Calculated properties

crystal, case, method, remark, C_Q (e²qQ/h) of ⁷¹Ga [MHz], EFG tensor asymmetry
low-density amorphous InGaZnO4 (5.53 g/cm³), "Ga atom (neighbours O at 1.82, 1.83 and 1.87 Å; H at 1.64 Å; nearest metal Ga at 3.11 Å; 1.64 Å from the defect) at an O vacancy holding two H (charge 0; as two H on metals; the missing O was bonded to 3 In and 1 Ga; nearest metals Ga at 1.9 Å, In at 2.3 Å, In at 2.4 Å, In at 2.8 Å and In at 3.6 Å)", r²SCAN, such values missed their lab check; a learned potential made the glass; includes a lasting rearrangement of the glass, -13.1, 0.16